DFT results

| crystal | system | functional | remark | result |
|---|---|---|---|---|
| sodium in place of an tungsten atom in amorphous Ni55W45 | mean over sites | RPBE on r2SCAN geometries | not checked against measurements; a learned potential made the glass; only 1 site gave a value; sites were chosen for an easy hop of the host's atom | vacancy binding energy, Eb, with a neighbouring W vacancy (positive if attractive) 0.60 eV |
| alpha-germanium | N–Sn complex (NGe–SnGe), at the measured lattice, charge -1, Cs symmetry | PBEsol | the structure may be metastable in r2SCAN | average N–Ge bond length (2 bonds of the defect N, 64-site supercell, single k-point) 1.915 Å |